Task: estimate the DFT-PBEsol result for a (010)-oriented surface of ordered Ge0.5Si0.5O2 [Cmmm] (12.4 Å film) (remark: doubtful: it includes the strain energy of another functional's geometry).
Answer: specific surface energy 1.2 J/m2

Q: What does WC give for a (11-20)-oriented surface of ordered ZnSe0.4Te0.6 [R3m] (8.5 Å film) (remark: doubtful: it includes the strain energy of another functional's geometry)?
A: The specific surface energy is 0.4 J/m2.

Q: What does DFT-PBE give for the (100) surface of K2Au3 [Immm] (4.8 Å film) (remark: doubtful: it includes the strain energy of another functional's geometry)?
A: The specific surface energy is 0.3 J/m2.

Task: estimate the PET-OMat-S (machine-learned potential) result for a (110)-oriented surface of alpha-MoSi2 (9.1 Å film).
Answer: specific surface energy 2.0 J/m2

Q: What does DFT-PBEsol give for a (001)-oriented surface of tetragonal CsO2 [I4/mmm] (17.9 Å film)?
A: The specific surface energy is 0.1 J/m2.

Task: estimate the DFT (r2SCAN) result for the (10-10) surface of wurtzite AlN [P63mc] (16.3 Å film).
Answer: specific surface energy 2.4 J/m2

Task: estimate the DFT (LDA) result for a (100)-oriented surface of Li9Al4 [P-1] (4.3 Å film) (remark: doubtful: it includes the strain energy of another functional's geometry).
Answer: specific surface energy 1.0 J/m2

Task: estimate the DFT (r2SCAN) result for a (11-20)-oriented surface of SrMn2As2 [P-3m1] (4.0 Å film) (remark: not the ground state; doubtful: it includes the strain energy of another functional's geometry).
Answer: specific surface energy 0.6 J/m2

Q: What does MACE-MPA-0 (machine-learned potential) give for the (001) surface of FeTi2S2Se2 [C2/m] (15.7 Å film)?
A: The specific surface energy is 1.0 J/m2.

Task: estimate the MACE-MPA-0 (machine-learned potential) result for a (010)-oriented surface of CdHgZnTe3 [Imm2] (11.4 Å film).
Answer: specific surface energy 0.1 J/m2

Q: What does WC give for a (010)-oriented surface of SnS [Pnma] (8.0 Å film) (remark: doubtful: it includes the strain energy of another functional's geometry)?
A: The specific surface energy is 0.4 J/m2.

Measurements on Bi (phase not stated) find a mean surface energy of 0.55 J/m² (523 K).
Task: estimate the DFT-PBE result for the (0001) surface of rhombohedral Bi [R-3m] (7.7 Å film) (remark: doubtful: it includes the strain energy of another functional's geometry).
Answer: specific surface energy 0.1 J/m2

Q: What does SevenNet-l3i5 (machine-learned potential) give for the (110) surface of B2 NiAl [Pm-3m] (12.3 Å film)?
A: The specific surface energy is 1.5 J/m2.

Q: What does DFT-PBE give for the (11-20) surface of InPbTe2 [R-3m] (4.5 Å film)?
A: The specific surface energy is 0.2 J/m2.

Task: estimate the DFT-PBEsol result for a (100)-oriented surface of löllingite-type RuAs2 (13.6 Å film).
Answer: specific surface energy 2.3 J/m2

Q: What does DFT-PBEsol give for a (110)-oriented surface of tiemannite (HgSe) (17.4 Å film)?
A: The specific surface energy is 0.2 J/m2.